First-principles data

Crystal  Symmetry  System  Functional  Remark  Surface energy γ [J m-2]
(110)-oriented cubic TaMoNiAl surface  F-43m  slab thickness = 8.7 Å  vdW-DF3-opt2  doubtful: it includes the strain energy of another functional's geometry  2.3
AuO  C2/c  (001) surface, 10.2 Å film  DFT-LDA  doubtful: it includes the strain energy of another functional's geometry  1.3
LiUN2  I41/amd  (001) surface, 11.0 Å film  PBEsol+D3(BJ)  doubtful: it includes the strain energy of another functional's geometry  1.4
CV2  Pbcn  (001) surface, 12.5 Å film  DFT (PBEsol)  -  3.5